| compound | case | functional | remark | log10 of the ratio of the uptake rate on Ru(0001) to that on HfO₂ at 150 °C | log10 of the ratio of the uptake rate on Ru(0001) to that on HfO₂ at 250 °C | log10 of the ratio of the uptake rate on Ru(0001) to that on HfO₂ at 350 °C |
|---|---|---|---|---|---|---|
| bare Ru(0001) vs. a-HfO₂ (6.7 OH/nm²) | initial uptake of tetrakis(dimethylamido)hafnium after the inhibitor hexamethyldisilazane (100 Pa; a full layer wherever it stays), precursor partial pressure 10 Pa | transition-state theory on rev-vdW-DF2//r2SCAN+rVV10 (no better than guessing on published processes) | this method missed its lab check on sticking probabilities; first steps on ideal surfaces, not a film's selectivity; one patch of a glass that a learned potential made; this approach missed its lab check on selectivity | -9.3 | -9.6 | -9.5 |